First-principles data

formula & case & functional & remark & result \\
\hline
the gas-phase reaction BCl2(NHMe) → BCl2 + NHMe & - & ωB97M(2)//PBE0-D3(BJ) & not checked against measurements & bond dissociation enthalpy at 298 K 553.6 kJ/mol \\
gas-phase reaction Nb(nPr)Cl4 → NbCl4 + nPr & - & r2SCAN-D4//PBE0-D3(BJ) & not checked against measurements & bond dissociation enthalpy at 298 K 151.8 kJ/mol \\
gas-phase reaction GaBr3(thf) → GaBr3 + THF & thf: tetrahydrofuran & CCSD(T)//PBE0-D3(BJ) & - & bond dissociation enthalpy at 298 K 114.7 kJ/mol \\
the gas-phase reaction Y(NCO)3 → Y(NCO)2 + NCO & - & ωB97M-V//PBE0-D3(BJ) & not checked against measurements & bond dissociation enthalpy at 298 K 515.0 kJ/mol; reaction Gibbs free energy at 298 K and 1 bar 465 kJ/mol; reaction Gibbs free energy at 500 K and 1 bar 430 kJ/mol; reaction Gibbs free energy at 700 K and 1 bar 394 kJ/mol \\
the gas-phase reaction Sc(nPr)Cl2 → ScCl2 + nPr & - & ωB97M-V//PBE0-D3(BJ) & not checked against measurements & bond dissociation enthalpy at 298 K 279.0 kJ/mol; reaction Gibbs free energy at 298 K and 1 bar 224 kJ/mol; reaction Gibbs free energy at 500 K and 1 bar 185 kJ/mol; reaction Gibbs free energy at 700 K and 1 bar 147 kJ/mol \\
gas-phase reaction SbMe2(NiPr2) → SbMe2 + NiPr2 & - & r2SCAN-D4//PBE0-D3(BJ) & not checked against measurements & bond dissociation enthalpy at 298 K 188.2 kJ/mol \\
the gas-phase reaction Co(vtms)(CO)2(NO) → Co(CO)2(NO) + SiMe3(vinyl) & vtms: vinyltrimethylsilane & PBE0-D3(BJ) & this method missed its lab check; the functionals disagree widely & bond dissociation enthalpy at 298 K 112.4 kJ/mol; reaction entropy at 298 K and 1 bar 196 J/(mol K) \\
gas-phase reaction GaCl3(thf) → GaCl3 + THF & thf: tetrahydrofuran & ωB97M-V//PBE0-D3(BJ) & this method missed its lab check & bond dissociation enthalpy at 298 K 117.7 kJ/mol; reaction Gibbs free energy at 298 K and 1 bar 70 kJ/mol; reaction Gibbs free energy at 500 K and 1 bar 36 kJ/mol; reaction Gibbs free energy at 700 K and 1 bar 3 kJ/mol \\
gas-phase reaction Ta(allyl)Cl4 → TaCl4 + allyl & - & CCSD(T)//PBE0-D3(BJ) & not checked against measurements; the program warned about an electronic state & bond dissociation enthalpy at 298 K 187.7 kJ/mol \\
gas-phase reaction GaH3(AsH3) → GaH3 + AsH3 & - & CCSD(T)//PBE0-D3(BJ) & - & bond dissociation enthalpy at 298 K 37.2 kJ/mol \\
gas-phase reaction BI2 → BI + I & - & ωB97M(2)//PBE0-D3(BJ) & not checked against measurements & bond dissociation enthalpy at 298 K 209.5 kJ/mol \\
gas-phase reaction AlH(NMe2)2 → AlH(NMe2) + NMe2 & - & r2SCAN-D4//PBE0-D3(BJ) & not checked against measurements & bond dissociation enthalpy at 298 K 350.2 kJ/mol \\
gas-phase reaction La(acac)3 → La(acac)2 + acac & acac: acetylacetonato & ωB97M(2)//PBE0-D3(BJ) & not checked against measurements & bond dissociation enthalpy at 298 K 505.8 kJ/mol \\
gas-phase reaction Sc(iBu)Cl2 → ScCl2 + iBu & - & ωB97M-V//PBE0-D3(BJ) & not checked against measurements & bond dissociation enthalpy at 298 K 283.4 kJ/mol; reaction Gibbs free energy at 298 K and 1 bar 228 kJ/mol; reaction Gibbs free energy at 500 K and 1 bar 189 kJ/mol; reaction Gibbs free energy at 700 K and 1 bar 149 kJ/mol \\
gas-phase reaction Ta(GeH3)Cl4 → TaCl4 + GeH3 & - & ωB97M(2)//PBE0-D3(BJ) & not checked against measurements & bond dissociation enthalpy at 298 K 180.7 kJ/mol \\
gas-phase reaction Fe(CO)4(py) → Fe(CO)3(py) + CO & py: pyridine & ωB97M(2)//PBE0-D3(BJ) & this method missed its lab check; far from the other functionals; a ground state's spin is unsure & bond dissociation enthalpy at 298 K 216.0 kJ/mol \\
gas-phase reaction Ti(OMe)4(NMe3) → Ti(OMe)4 + NMe3 & - & r2SCAN-D4//PBE0-D3(BJ) & not checked against measurements & bond dissociation enthalpy at 298 K 59.7 kJ/mol \\
gas-phase reaction ZnMe(NHtBu) → ZnMe + NHtBu & - & PBE0-D3(BJ) & not checked against measurements & bond dissociation enthalpy at 298 K 311.8 kJ/mol; reaction entropy at 298 K and 1 bar 158 J/(mol K) \\
gas-phase reaction Sn(allyl)2 → Sn(allyl) + allyl & - & PBE0-D3(BJ) & not checked against measurements & bond dissociation enthalpy at 298 K 170.8 kJ/mol; reaction entropy at 298 K and 1 bar 172 J/(mol K) \\
gas-phase reaction InMe2(SiH3) → InMe(SiH3) + Me & - & CCSD(T)//PBE0-D3(BJ) & not checked against measurements & bond dissociation enthalpy at 298 K 260.7 kJ/mol \\
the gas-phase reaction Ga(vinyl)Cl2 → GaCl2 + vinyl & - & ωB97M(2)//PBE0-D3(BJ) & not checked against measurements & bond dissociation enthalpy at 298 K 354.3 kJ/mol \\
gas-phase reaction WF3(OH)3 → WF2(OH)3 + F & - & PBE0-D3(BJ) & - & bond dissociation enthalpy at 298 K 448.8 kJ/mol; reaction entropy at 298 K and 1 bar 154 J/(mol K) \\
gas-phase reaction GeF4(AsH3) → GeF4 + AsH3 & - & CCSD(T)//PBE0-D3(BJ) & not checked against measurements; a ligand is only loosely held & bond dissociation enthalpy at 298 K 4.5 kJ/mol \\
gas-phase reaction ZrEt(OMe)3 → ZrEt(OMe)2 + OMe & - & ωB97M(2)//PBE0-D3(BJ) & not checked against measurements & bond dissociation enthalpy at 298 K 494.0 kJ/mol \\